r2SCAN+rVV10 predicts that a Ba2ZrSe2S2(001) slab [I4/mmm] has an ionisation energy of 4.9 eV. HSE06+D3 predicts that Pb23ZnO24 [Amm2] has a V/N of 19 Å³/atom. r2SCAN gives Dy4Ti3SnO14 [R-3m] a V/N of 12 Å³/atom. G0W0 from r2SCAN (with r2SCAN's spin-orbit coupling added) predicts that Zn2SiTe4 [I-4] has a calculated offset of the smallest direct gap above the band gap in G0W0 with SOC of 0.15 eV. r2SCAN predicts that La3Ru2B2N3 [I4/mmm] has a calculated bandgap energy of 0.0 eV. r2SCAN gives the (10-17) surface of 6R-CaSi2 [R-3m] a surface formation energy of 0.8 J/m^2. r2SCAN gives petedunnite (CaZnSi2O6) [C2/c] a calculated bandgap energy of 5.0 eV. r2SCAN+rVV10 gives MgCuP [Pnma] a V/N of 15 Å³/atom. r2SCAN+rVV10, without spin-orbit coupling, over all directions gives Ba2MgZr3O9 [P4/mmm] a m_e* of 0.97 m_0. r2SCAN predicts that Li3GdSb2 [P-3m1] has a mass density of 5.39 g/cm3, a signed distance to the hull of all other phases (positive above) of -18 meV atom⁻¹ and a cohesive energy (E_coh) of 3.27 eV/atom. r2SCAN gives Mg4Rh7Ge6 [Im-3m] a total magnetic moment per atom of 0.0 μB/atom. HSE06 predicts that Rb2MoO4 [Pnma] has a calculated bandgap energy of 6.1 eV.